{"compound": "amorphous InGaZnO₄ quenched at 3 K/ps", "system": "Ga atom (bonded to 5 O; to 4 O without the defect; 3.51 Å from the defect) at interstitial H (charge -1; as a hydroxyl; nearest metals Zn at 2.3 Å, Zn at 2.6 Å, Zn at 2.6 Å, In at 2.7 Å and Zn at 2.9 Å)", "method": "DFT-r2SCAN", "remark": "such values missed their lab check; a learned potential made the glass; metals trap two of the electrons, and in HSE06 such forms are almost never as stable as charge +1; includes a lasting rearrangement of the glass", "⁷¹Ga quadrupolar coupling constant C_Q [MHz]": -8.8, "asymmetry parameter η of the electric field gradient tensor": 0.84}
{"compound": "bare Mo(110)", "system": "Mo(CO)6 adsorbed on a full inhibitor layer of butyl(dimethylamino)dimethylsilane (bound by SiMe2(nBu)(NMe2) → SiC8H20N* + ½ H2; 2.0 per nm²), 1.54 nm² cell, gas at 10 Pa", "method": "transition-state theory on r²SCAN+rVV10", "remark": "not checked against measurements; with estimated vibrations", "log10(equilibrium coverage) of the molecularly adsorbed species at 250 °C, as a fraction of sites and with reactions neglected": -8.3}
{"compound": "wurtzite CoO(0001) with 5.7 bridging OH per nm² (a model of cobalt's native oxide)", "system": "bis(ethylcyclopentadienyl)ruthenium adsorbed on a full inhibitor layer of aniline (bound by aniline + OH* → C6H6N* + H2O; 3.6 per nm²), 1.40 nm² cell", "method": "transition-state theory on HSE06-D3(BJ)//r²SCAN+rVV10", "remark": "not checked against measurements; with estimated vibrations", "activation energy for molecular desorption from the Arrhenius equation at 250 °C [eV]": 0.75, "lg(k_des/s⁻¹), molecular desorption, T = 150 °C": 9.3, "lg(k_des/s⁻¹), molecular desorption, T = 250 °C": 11.1, "lg(k_des/s⁻¹), molecular desorption, T = 350 °C": 12.2}
{"compound": "alpha-quartz silica", "space_group": "P3₂21, #154", "system": "Pd replacing Si (Pd_{Si}), lowest-energy configuration for each charge state", "method": "DFT-r2SCAN", "remark": "not checked against measurements", "relaxation volume ΔV_rel of the -1 charge state, Fermi energy at the valence band edge [Å^3]": 15.9, "ΔV_rel (q = -1, EF = EC) [Å^3]": 0.9}
{"compound": "amorphous Si₃N₄ with surface densities of 4.3 NH₂ and 4.3 NH per nm²", "system": "reaction Mo(CO)6 → Mo(CO)5* + CO at a full inhibitor layer of acetic acid (bound by AcOH + NH2* → C2H3O2* + NH3; 4.3 per nm²), less one molecule per cell,, 10 Pa gas pressure, 1.16 nm² cell", "method": "transition-state theory on ωB97M-V//r²SCAN+rVV10", "remark": "not checked against measurements; its edge-sharing tetrahedra may be unusually reactive; one patch of a glass that a learned potential made; the slab has a lower form; with estimated vibrations", "log10 of the net turnover frequency in s⁻¹ at 150 °C, neglecting competing reactions": -6.7, "log10 of the net turnover frequency in s⁻¹ at 250 °C, neglecting competing reactions": -5.6, "log10 of the net turnover frequency in s⁻¹ at 350 °C, neglecting competing reactions": -4.7}
{"compound": "alpha-alumina", "space_group": "R-3c, #167", "system": "H interstitial (Hᵢ), charge state -1", "method": "DFT-PBEsol", "on-site force constant of H along the softest direction [eV/Å²]": 5.9, "middle eigenvalue of the on-site force-constant matrix of H [eV/Å²]": 5.9, "maximum principal value of the onsite force-constant tensor Φii of the hydrogen atom [eV/Å²]": 16.3}
{"compound": "Si dangling bond (backed by two Si and one O) with added H near the interface of HfO2/SiO2 on Si(001)", "system": "d = 0.6 Å into Si, interface 1: upper Si(001)/SiO₂", "method": "DFT-HSE06", "remark": "one site in one model; a lower structure may be missing; this method missed its lab check", "binding energy (positive = bound) relative to interstitial H located 6.5 Å into the Si, with the Fermi level at the Si valence band maximum [eV]": 1.68, "binding energy with respect to the hydrogen interstitial 6.5 Å deep in the silicon (positive when bound) for a Fermi level in the middle of the silicon band gap [eV]": 2.65, "hydrogen binding energy relative to its interstitial position 6.5 Å into the silicon (Fermi energy at the conduction-band minimum of Si, positive if favourable) [eV]": 2.54}
{"compound": "amorphous GaZnO_x (Ga/Zn = 1/5)", "system": "10 non-hydroxyl O atoms (those within 4 Å of the defect) at interstitial H (charge -1; as a hydroxyl; nearest metals Zn at 2.4 Å, Zn at 2.4 Å, Zn at 2.6 Å, Zn at 2.6 Å and Zn at 3.3 Å)", "method": "DFT-r2SCAN", "remark": "not checked against measurements; a learned potential made the glass; it may ionize in a larger cell; metals trap two of the electrons, and in HSE06 such forms are almost never as stable as charge +1; includes a lasting rearrangement of the glass; without the cell's charged background, about 0.2 eV higher per unit of positive charge", "mean initial-state ΔEB(O 1s) relative to the same atoms with no defect [eV]": -0.12}
{"compound": "cleavage of hydrogen from surface-bound CH₃CC, with CH₂CC and H both staying adsorbed, on RuAl(100) terminated by aluminum", "method": "harmonic transition-state theory on r²SCAN+rVV10//rev-vdW-DF2", "remark": "the same calculation in rev-vdW-DF2 missed its lab check on barriers", "200 °C forward rate constant, log10(k/s⁻¹)": -3.7, "300 °C forward rate constant, log10(k/s⁻¹)": -0.9, "400 °C forward rate constant, log10(k/s⁻¹)": 1.0, "log10 of the site-normalized backward rate constant in s⁻¹ at unit coverages, 300 °C": 3.3}
{"compound": "(22-45) symmetric tilt grain boundary about the [1-100] axis in hcp Ru", "method": "DFT-r2SCAN", "remark": "this method missed its lab check", "grain boundary energy (γgb) [J/m^2]": 1.995, "excess volume per unit area [angstrom]": 0.30}
{"compound": "Pt(111) with 0.9×10¹⁴ Br/cm² on its terrace", "system": "etch step *Pt + *Br → PtBr(g) (the Pt is an adatom, and takes Br from the terrace), 1.07 nm² surface cell", "method": "rev-vdW-DF2//r²SCAN+rVV10", "remark": "not checked against measurements; another form of the site takes a further ligand with no barrier; its electronic state is in doubt", "ΔE_rxn (to adsorbed products) [eV]": -0.40}
{"compound": "aqueous half-reaction [Cu(SO3)(H2O)3] + e⁻ ⇌ [Cu(SO3)(H2O)]⁻ + 2 H2O", "system": "ligand, in any protonation state: sulfite", "method": "LC-ωPBE-D3(BJ)/SMD//B3LYP-D4 with no outer waters and a literature proton hydration energy", "remark": "the same calculation in ωB97M-V/SMD missed its lab check; the method's mean absolute error on like measurements is 0.44 V", "E°_red (vs. SHE) [V]": 0.46}
{"compound": "otherwise H-covered Si(001)-2×1", "system": "reaction SnH3* → SnH* + H2(g) (elimination from an adsorbed fragment; the group's H leaves with one of its own H atoms) at the two atoms of one dimer (Si-SnH3 and Si-H), 2.36 nm² cell", "method": "RPBE//r²SCAN+rVV10", "remark": "not checked against measurements; the surface rearranged as it relaxed", "reaction energy to the separated products [eV]": 0.42, "reaction energy with products still adsorbed [eV]": 0.43, "energy of desorption of the gaseous product [eV]": -0.01}
{"compound": "InP (indium phosphide)", "system": "C replacing In (C_{In}), 1×10²⁰ cm⁻³ neutral defects, each with 1 unpaired electron and carbon relaxed off-center", "method": "HSE06 (partly with r²SCAN force constants) + T-matrix and Boltzmann transport", "remark": "the same calculation in r2SCAN missed its lab check; leaves out scattering by the defect's spin or reorientation", "mean phonon relaxation rate due to defect scattering at 0.5 THz [ns⁻¹]": 0.079, "mean phonon relaxation rate due to defect scattering at 1 THz [ns⁻¹]": 1.8, "mean phonon relaxation rate due to defect scattering at 1.5 THz [ns⁻¹]": 19, "mean phonon relaxation rate due to defect scattering at 2 THz [ns⁻¹]": 56, "mean phonon relaxation rate due to defect scattering at 3 THz [ns⁻¹]": 96}
{"compound": "vapor-phase ion-pair formation reaction [LiBr]2 + e⁻ → [LiBr]⁺ + [LiBr]⁻ + e⁻", "method": "PBE0-D3(BJ)//ωB97X-D3(BJ)", "remark": "not checked against measurements", "reaction threshold energy from thermochemistry at 0 K [eV]": 10.34}
{"compound": "LaF₃(0001) surface", "system": "reaction La* + 3 F* + 3 H(Me2amd)(g) → La vacancy + La(Me2amd)3(g) + 3 HF(g) (Me2amd = N,N'-dimethylacetamidinate) at a top La atom (originally bonded to 9 F), 1.33 nm² surface cell", "method": "HSE06-D3(BJ)//r²SCAN+rVV10", "remark": "r2SCAN+rVV10 missed its lab check on which materials etch", "ΔE_rxn per atom removed (overall reaction) [eV]": 7.39}
{"compound": "isolated neutral N–Zn diatomic system", "system": "lowest-lying state found, classical elastic scattering, repulsive part of the interaction, vs. relative kinetic energy", "method": "scalar-relativistic LDA", "remark": "not checked against measurements", "diffusion cross section at 100 eV [Å²]": 2.11, "diffusion cross section at 300 eV [Å²]": 1.18, "diffusion cross section at 1000 eV [Å²]": 0.578, "diffusion cross section at 3000 eV [Å²]": 0.250}
{"compound": "otherwise H-covered 4H-SiC(11-20)", "system": "reaction SiCl4(g) → SiCl3* + Cl* (dissociative adsorption; SiCl3 goes to the C atom and Cl to the Si atom) at two bonded surface atoms (bare Si and bare C), 1.07 nm² cell", "method": "RPBE//r²SCAN+rVV10", "remark": "r2SCAN+rVV10 missed its lab check on barriers", "surface reaction barrier from the adsorbed reactant, E_act [eV]": 0.83, "ΔETS with reactants at infinite separation as reference [eV]": 1.10, "barrier for the reverse reaction [eV]": 1.14, "energetic span of the reaction path (largest rise from any state to a later one) [eV]": 1.10}
{"compound": "elementary step SiF₂I* → SiFI* + F* at the Ni/Si-terminated (111) surface of NiSi", "method": "rev-vdW-DF2", "remark": "this method missed its lab check", "activation energy (Ea) relative to the adsorbed reactant state [eV]": 0.81}
{"compound": "Li₂PtSb", "space_group": "F-43m, #216", "system": "DFT-r2SCAN optimised crystal structure", "method": "LAK + Boltzmann transport with a constant relaxation time", "remark": "the same calculation in r2SCAN missed its lab check on Hall coefficients for a constant mean free path", "low-field Hall coefficient R0 at T = 295 K [×10⁻¹⁰ m³/C]": 2.32}
{"compound": "wurtzite beryllium oxide", "system": "Si replacing Be (Si_{Be}), neutral charge state", "method": "DFT-PBEsol", "d(Si–O) for the 2 closest O atoms [angstrom]": 1.75, "interatomic distance r(Si–O) to the 3rd closest O atom [angstrom]": 1.78, "4th shortest Si–O interatomic distance [angstrom]": 1.87}
{"compound": "one Zn atom on a free-standing pristine TaS₂ monolayer with the trigonal prismatic 1H structure", "system": "saddle-point geometry for through-sheet diffusion", "method": "rev-vdW-DF2", "sheet deformation energy [eV]": 4.51}
{"compound": "gaseous Hacac", "system": "name: acetylacetone (enol)", "method": "ωB97M-V//ωB97X-D3(BJ)", "remark": "more diffuse functions might bind the anion more; the ion is at best metastable", "contribution of carbon 2p atomic orbitals to the molecular orbital holding the excess electron in the relaxed anion [%]": 61, "contribution of oxygen 2p atomic orbitals to the molecular orbital holding the excess electron in the relaxed anion [%]": 23, "contribution of hydrogen 1s atomic orbitals to the molecular orbital holding the excess electron in the relaxed anion [%]": 10, "share of the attached electron's orbital in the relaxed anion not accounted for by the isolated atoms' occupied shells [%]": 6, "rms radius of the anion orbital holding the extra electron after geometry relaxation [angstrom]": 2.1}
{"compound": "layered hexagonal polymorph of AlN (kept unbuckled) with scandium on 41.7% of all metal sites and every other basal plane left dopant-free", "system": "variable-cell relaxation to zero stress, Al₂₈Sc₂₀N₄₈ supercell", "method": "HSE06 on r²SCAN+rVV10 geometries", "remark": "not checked against measurements", "total energy difference with respect to the wurtzite phase [meV per formula unit]": 71.8}
{"compound": "reaction Rh(acac)* → Rh* + acac* on Al/Rh-terminated RhAl(110)", "system": "acac: acetylacetonate", "method": "harmonic transition-state theory on RPBE//rev-vdW-DF2", "remark": "an earlier saddle may be higher", "200 °C forward rate constant, log10(k/s⁻¹)": 6.3, "300 °C forward rate constant, log10(k/s⁻¹)": 7.6, "400 °C forward rate constant, log10(k/s⁻¹)": 8.5, "log10 of the site-normalized backward rate constant in s⁻¹ at unit coverages, 300 °C": 10.5}
{"compound": "bare tetragonal W2N(001), of the β-Mo2N type", "system": "RuO4 adsorbed, 1.46 nm² cell", "method": "r²SCAN+rVV10", "remark": "the slab has a lower form", "shortest distance from the molecule's O to the surface's W [angstrom]": 1.82, "maximum fractional increase in the molecule's Ru-O bond length upon adsorption [%]": 20, "Q_Bader(adsorbate) [e]": -2.83}
{"compound": "180° DW on (10-10) in wurtzite-type AlN", "system": "zigzag 180° wall with IDB* atomic structure, -4% biaxial strain ⊥ Ps", "method": "r²SCAN+rVV10", "remark": "not checked against measurements; small changes of the gap are unreliable", "computed energy band gap (of a single domain, on the supercell's k-mesh) [eV]": 5.34, "computed energy band gap (with the walls, on the supercell's k-mesh) [eV]": 5.33, "E_VBM − E_VBM(single domain) [eV]": -0.02, "conduction band offset relative to a single domain [eV]": -0.03}
{"compound": "gas-phase dissociative ionization e⁻ + Al(CH2Ph)Cl2 → Al(CH2Ph)Cl⁺ (rearranged) + Cl + 2 e⁻", "method": "ωB97M-V//ωB97X-D3(BJ)", "remark": "not checked against measurements", "reaction threshold energy from thermochemistry at 0 K [eV]": 11.43}
{"compound": "amorphous InGaO_x (In/Ga = 1/1)", "system": "108 O atoms, no defects, quench #2", "method": "DFT-r2SCAN", "remark": "not checked against measurements; a learned potential made the glass", "initial-state ΔBE(O 1s), avg. of the 4 atoms bonded to 1 In + 3 Ga vs. avg. of all O [eV]": 0.33}
{"compound": "NH₃* + I* → NH₂* + HI* on NiAl(110) (Al/Ni termination)", "method": "harmonic transition-state theory on RPBE//rev-vdW-DF2", "log10 k_fwd (s⁻¹ per site, unit coverages) at 200 °C": -7.9, "log10 k_fwd (s⁻¹ per site, unit coverages) at 300 °C": -4.4, "log10 k_fwd (s⁻¹ per site, unit coverages) at 400 °C": -2.0, "log10 of the site-normalized backward rate constant in s⁻¹ at unit coverages, 300 °C": 8.2}
{"compound": "the reaction SiI2* → SiI* + I* on Si-terminated tetragonal MoSi2(112)", "method": "harmonic transition-state theory on optB88-vdW//rev-vdW-DF2", "remark": "the same calculation in rev-vdW-DF2 missed its lab check on barriers; a pose with a barely broken bond is lower", "200 °C forward rate constant, log10(k/s⁻¹)": 11.7, "300 °C forward rate constant, log10(k/s⁻¹)": 11.8, "400 °C forward rate constant, log10(k/s⁻¹)": 11.8}
{"compound": "layered hexagonal AlN alloyed with Y (16.7% of the cation sublattice), flat layers imposed", "system": "epitaxial constraint: wurtzite-phase (0001), biaxial strain 0%, single quasirandom configuration, Al₄₀Y₈N₄₈", "method": "DFT-PBEsol", "remark": "not checked against measurements", "film energy relative to the wurtzite-type film [meV per formula unit]": 355.3}